{"compound": "Si–O bond cleavage in Si(OSiH₃)(OH)F-OSiH₃ (a cluster model of SiO₂) by HF in aqueous solution", "system": "3 additional explicit H₂O, etchant at 1 mol L⁻¹, associative reaction path", "method": "DLPNO-CCSD(T)/CBS//B3LYP-D4 plus ωB97M-V/SMD solvation", "remark": "this method missed its lab check", "ΔG of the product complex vs. separated reactants (25 °C) [kJ/mol]": 23.7}
{"compound": "aqueous cleavage of the Si-O bond of Si(OH)-O at a corner of the prism Si6O9, on the edge between its two triangles, whose other corners bear H (a cluster model of SiO2) by HF", "system": "3 additional explicit H₂O, etchant at 1 mol L⁻¹, associative reaction path", "method": "PBE0-D3(BJ)/SMD//B3LYP-D4", "remark": "this method missed its lab check", "ΔG of the product complex vs. separated reactants (25 °C) [kJ/mol]": 8.5}